Crystal	Space group	System	Functional	Remark	Result
MgO	Fm-3m	F on O's site next to Ti on Mg's site, charge +1, spin 1, about C4v symmetry, nucleus: Ti with 5 O at 2.13 to 2.16 Å and 1 F at 2.24 Å, part of the defect and with the most spin	HSE06	transition-metal guests' couplings missed their lab check; much of the isotropic part may be the PAW potential's error; the orbital term is left out, and may be large	isotropic ⁴⁷Ti hyperfine coupling a 40.9 MHz
anatase (titanium(IV) oxide)	-	nickel on the titanium site, charge -2, spin 1, about D2d symmetry, nucleus: Ti with 6 O at 1.83 to 2.00 Å, 3.74 Å from the atom with the most spin, mean of 4 alike	DD-PBE0 on HSE06 geometries	hardly checked against measurements for such a metal	isotropic ⁴⁷Ti hyperfine coupling a -0.34 MHz; axial ⁴⁷Ti hyperfine coupling b (A∥ = a + 2b) -0.21 MHz